At the r²SCAN+rVV10 level, orthorhombic Te₂SO₇ [Pmn2₁, No. 31] shows a B0 of 45 GPa. At the r²SCAN level, orthorhombic Sn₂NiY [Immm, No. 71] shows an average volume of yttrium atoms by Bader partitioning of 17.0 Å3, an average volume of nickel atoms by Bader partitioning of 17.1 Å3 and an average volume of tin atoms by Bader partitioning of 26.2 Å3. According to r²SCAN, orthorhombic Cu₂Ir₂Ca₃Si₄ [Immm, No. 71] has an interband ε2 at 3 eV of 8.2 and an interband ε2 at 5 eV of 7.8. According to r²SCAN, cubic Rh₇Ti₄Ge₆ [Im3̄m, No. 229] has a real part of the dielectric constant at a wavelength of 633 nm of 12 and an imaginary dielectric function ε2(633 nm) of 25. At the r²SCAN level, monoclinic Ag₂O₅S [C2/m, No. 12] shows a Vzz at the S nucleus of 2.61 ×10²¹ V/m², an asymmetry parameter η of the S EFG tensor of 0.91, a magnitude of e²qQ/h at the S site of 4.38 MHz and a highest S NQR frequency of 2.48 MHz. At the r²SCAN+rVV10 level, tetragonal AmRbS₄ [P4/nbm, No. 125] shows an occupation n_4p per Rb atom of 6.0, an occupied Rb 4p band centre relative to EF of -11.04 eV, an occupation n_6d per Am atom of 2.0, an occupation n_5f per Am atom of 6.4, an occupied Am 5f band centre relative to EF of -0.69 eV and an occupation n_3p per S atom of 4.4. According to r²SCAN, hexagonal Ni₁₂Yb₂P₇ [P6̄, No. 174] has an interband ε2 at 0.5 eV of 83, an interband ε2 at 0.75 eV of 47, an interband ε2 at 1 eV of 36, an interband ε2 at 1.25 eV of 28, an interband ε2 at 1.5 eV of 19 and an interband ε2 at 2 eV of 15. At the r²SCAN+U level, monoclinic Mn₆O₅F₇ [C2, No. 5] shows a volume per atom of 11 Å³/atom. At the r²SCAN level, orthorhombic Nb₂NiCaN₄ [Cmcm, No. 63] shows a magnitude of e²qQ/h at the Ni site of 9.92 MHz, a highest Ni NQR frequency of 5.23 MHz, a Vzz at the Nb nucleus of -3.23 ×10²¹ V/m², an asymmetry parameter η of the Nb EFG tensor of 0.53, a magnitude of e²qQ/h at the Nb site of 25.0 MHz and a highest Nb NQR frequency of 4.07 MHz. At the r²SCAN+U level, K2NaUBr8 [P2/m] shows a U–Br nearest-neighbor distance of 2.69 Å, a Na–Br nearest-neighbor distance of 2.71 Å and a K–Br nearest-neighbor distance of 3.11 Å. At the r²SCAN level, hexagonal NiCo₃ [P6̄m2, No. 187] shows an interband ε2 at 3 eV of 14 and an interband ε2 at 5 eV of 4.3. According to r²SCAN, cubic NbSb [P2₁3, No. 198] has a density of electronic states at εF of 0.77 per eV per atom.